Ge on Ta's site in amorphous TaC, mean over sites by PBEsol on r2SCAN geometries (remark: not checked against measurements; a learned potential made the glass; sites were chosen for an easy hop of the host's atom) -> barrier to hop into a neighbouring Ta vacancy 0.26 eV
La_Ta in a-Ta50N32O18, mean value over the sites sampled by PBEsol on r2SCAN geometries (remark: not checked against measurements; a learned potential made the glass; only 2 sites gave a value; sites were chosen for an easy hop of the host's atom) -> barrier to hop into a neighbouring Ta vacancy 1.00 eV